Calculated properties

compound; case; theory; remark; result
amorphous multicomponent oxide with In, Ga and Zn cations in a mole ratio of 4:2:3; "O atom (bonded to 2 In and 1 Ga; 3.46 Å from the defect) at interstitial H (charge -1; as a hydroxyl; nearest metals Zn at 2.4 Å, Zn at 2.6 Å, Ga at 2.7 Å, In at 2.8 Å and In at 2.8 Å)"; HSE06 on r2SCAN geometries; "such values missed their lab check; a learned potential made the glass; metals trap two of the electrons, and in HSE06 such forms are almost never as stable as charge +1"; quadrupole coupling C_Q of ¹⁷O 2.41 MHz
amorphous InGaZnO4; "O atom (bonded to 2 In and 2 Zn; 3.12 Å from the defect) at an O vacancy (charge 0; the missing O was bonded to 1 In and 2 Ga; nearest metals Ga at 1.6 Å, Ga at 1.8 Å, In at 2.3 Å, Zn at 2.9 Å and Zn at 3.0 Å)"; HSE06 on r2SCAN geometries; "such values missed their lab check; a learned potential made the glass"; quadrupole coupling C_Q of ¹⁷O 2.12 MHz
a-In-Ga-O (cation ratio In:Ga = 3:1); O atom (bonded to 2 In and 1 Ga at 1.80 to 2.15 Å), quenched structure 3, no defects; HSE06 on r2SCAN geometries; "such values missed their lab check; a learned potential made the glass"; quadrupole coupling C_Q of ¹⁷O 5.74 MHz
non-crystalline In2O3; "O atom (bonded to 4 In; to 3 In without the defect; 3.27 Å from the defect) at interstitial H (charge -1; as a hydroxyl; nearest metals In at 2.4 Å, In at 2.5 Å, In at 2.6 Å, In at 2.8 Å and In at 3.1 Å)"; LAK on r2SCAN geometries; "such values missed their lab check; a learned potential made the glass; the structure isn't a minimum in HSE06; metals trap two of the electrons, and in HSE06 such forms are almost never as stable as charge +1; includes a lasting rearrangement of the glass"; quadrupole coupling C_Q of ¹⁷O 2.45 MHz
a-In-Zn-O (cation ratio In:Zn = 1:2); O atom (bonded to 2 In and 1 Zn at 1.99 to 2.18 Å), quenched structure 1, no defects; LAK on r2SCAN geometries; "such values missed their lab check; a learned potential made the glass"; quadrupole coupling C_Q of ¹⁷O 3.55 MHz
amorphous multicomponent oxide with In, Ga and Zn cations in a mole ratio of 1:3:2; "O atom (bonded to 3 Ga and 1 Zn; 2.89 Å from the defect) at an O vacancy holding two H (charge +2; as one H on metal and a hydroxyl; the missing O was bonded to 1 Ga and 3 Zn; nearest metals Ga at 1.7 Å, Zn at 2.1 Å, Zn at 2.2 Å, Zn at 2.7 Å and Ga at 3.0 Å)"; HSE06 on r2SCAN geometries; "such values missed their lab check; a learned potential made the glass; includes a lasting rearrangement of the glass; the sign means little, as η is near 1"; quadrupole coupling C_Q of ¹⁷O -2.91 MHz
amorphous multicomponent oxide with In, Ga and Zn cations in a mole ratio of 1:4:1; O atom (bonded to 3 Ga at 1.83 to 2.15 Å), quenched structure 2, no defects; HSE06 on r2SCAN geometries; "such values missed their lab check; a learned potential made the glass"; quadrupole coupling C_Q of ¹⁷O 4.69 MHz
a-In-Zn-O (cation ratio In:Zn = 5:1); O atom (bonded to 3 In and 1 Zn at 1.91 to 2.23 Å), quenched structure 2, no defects; HSE06 on r2SCAN geometries; "such values missed their lab check; a learned potential made the glass"; quadrupole coupling C_Q of ¹⁷O -1.33 MHz
a-In-Zn-O (cation ratio In:Zn = 1:1); "O atom (neighbours Zn at 1.94 Å (which has 3 O), Zn at 2.03 Å (4 O), Zn at 2.04 Å (4 O), In at 2.10 Å (5 O); 1.7 Å from the defect) at an O vacancy (charge +2; the missing O was bonded to 1 In and 3 Zn; nearest metals Zn at 2.0 Å, Zn at 2.2 Å, Zn at 2.5 Å, In at 2.6 Å and Zn at 3.4 Å)"; LAK on r2SCAN geometries; "such values missed their lab check; a learned potential made the glass"; "quadrupole coupling C_Q of ¹⁷O -1.99 MHz; field-gradient asymmetry η 0.80"
amorphous multicomponent oxide with In, Ga and Zn cations in a mole ratio of 5:1:6; "O atom (bonded to 3 In and 1 Zn; 1.92 Å from the defect) at interstitial H (charge -1; as a hydroxyl; nearest metals Zn at 2.3 Å, Zn at 2.4 Å, In at 2.7 Å, In at 2.7 Å and In at 3.1 Å)"; HSE06 on r2SCAN geometries; "such values missed their lab check; a learned potential made the glass; metals trap two of the electrons, and in HSE06 such forms are almost never as stable as charge +1; includes a lasting rearrangement of the glass; the sign means little, as η is near 1"; quadrupole coupling C_Q of ¹⁷O 2.54 MHz
amorphous multicomponent oxide with In, Ga and Zn cations in a mole ratio of 3:1:1; "O atom (bonded to 2 In and 1 Ga; 3.07 Å from the defect) at an O vacancy holding two H (charge +2; as one H on metal and a hydroxyl; the missing O was bonded to 2 In and 2 Zn; nearest metals In at 2.0 Å, Zn at 2.2 Å, In at 2.4 Å, Zn at 2.7 Å and Zn at 3.1 Å)"; r²SCAN; "such values missed their lab check; a learned potential made the glass"; "quadrupole coupling C_Q of ¹⁷O 3.89 MHz; field-gradient asymmetry η 0.58"
amorphous multicomponent oxide with In, Ga and Zn cations in a mole ratio of 1:3:6; "O atom (bonded to 1 In and 3 Zn; 2.94 Å from the defect) at an O vacancy holding one H (charge -1; as H on metal; the missing O was bonded to 1 Ga and 3 Zn; nearest metals Zn at 1.4 Å, Zn at 1.4 Å, Zn at 1.6 Å, Zn at 3.4 Å and Zn at 3.4 Å)"; LAK on r2SCAN geometries; "such values missed their lab check; a learned potential made the glass; metals trap two of the electrons, and in HSE06 such forms are almost never as stable as charge +1"; quadrupole coupling C_Q of ¹⁷O -1.68 MHz